DFT results

Crystal; Symmetry; Method; Magnetisation [T]; Spin polarisation at Fermi level [%]
tetragonal CrMo3V4; P4/mmm; DFT (r2SCAN); 0.036; -13